First-principles data

Q: What does PBEsol ΔSCF on r2SCAN+rVV10 geometries give for an N atom (in C12H29N3Ta; bonded to C and Ta) of the adsorbed product of the step O-H* + Ta(NtBu)(NEt2)3 → O-Ta(NtBu)(NEt2)2* + HNEt2 on OH-terminated amorphous HfO2 (6.7 OH nm⁻²) (coverage 0.84 per nm²) (remark: not checked against measurements; one small patch, and a learned potential made the glass; the product may have lower forms)?
A: The core-level N 1s binding-energy shift (relative to N bonded to C and Ta in gaseous Ta(NtBu)(NEt2)3) is -0.75 eV.